First-principles data

formula & theory & remark & result \\
\hline
dissociation of adsorbed BH$_{2}$OC(CH$_{3}$)(CHC(CH$_{3}$)(O)) into adsorbed BHOC(CH$_{3}$)(CHC(CH$_{3}$)(O)) and an adsorbed H atom on the (321) surface of Mo & optB88-vdW//rev-vdW-DF2 & the same calculation in rev-vdW-DF2 missed its lab check & activation barrier relative to the adsorbed reactant 0.20 eV; E$_{TS}$ relative to the gas-phase reactant -3.15 eV \\
dissociation of adsorbed AlH$_{3}$(N(CH$_{3}$)$_{3}$) into adsorbed AlH$_{2}$(N(CH$_{3}$)$_{3}$) and an adsorbed H atom on the (0001) surface of Ru & optB88-vdW//rev-vdW-DF2 & the same calculation in rev-vdW-DF2 missed its lab check; it probably has a faster way to split & activation barrier relative to the adsorbed reactant 0.12 eV; E$_{TS}$ relative to the gas-phase reactant -3.84 eV \\
decomposition of adsorbed CCHCHC(C)CHC to adsorbed CCHCHCCHC and adsorbed atomic carbon on the Rh(111) surface & RPBE//rev-vdW-DF2 & the saddle has no imaginary mode on a rigid slab; the barrier may be too low, as DFT didn't follow the whole path & activation barrier relative to the adsorbed reactant 1.22 eV \\